{"formula": "C", "sg": "Fd-3m", "case": "Mn on C's site, charge 0, spin 1/2, about D2d symmetry, nucleus: C with 4 C at 1.51 to 1.55 Å, 2.55 Å from the atom with the most spin, mean of 4 alike", "xc": "hybrid DFT (HSE06)", "smallest-magnitude principal component of the carbon-13 HFC tensor [MHz]": 21.0, "intermediate-magnitude principal value of the ¹³C hyperfine tensor [MHz]": 21.3, "A(¹³C) principal value (largest in magnitude) [MHz]": 28.3, "core-polarization contribution to the ¹³C isotropic hyperfine coupling constant [MHz]": -1.43}
{"formula": "4H-SiC", "sg": "P63mc", "case": "Sc on Si's site next to interstitial O, 4H polytype, charge 0, spin 1/2, on the quasi-cubic site of Si, about Cs symmetry, nucleus: C with 1 O at 1.36 Å, 2 Si at 1.83 Å and 1 Sc at 2.42 Å, with the most spin", "xc": "hybrid DFT (HSE06)", "smallest-magnitude principal component of the carbon-13 HFC tensor [MHz]": 5.51, "intermediate-magnitude principal value of the ¹³C hyperfine tensor [MHz]": 8.74, "A(¹³C) principal value (largest in magnitude) [MHz]": 191, "core-polarization contribution to the ¹³C isotropic hyperfine coupling constant [MHz]": -69.8}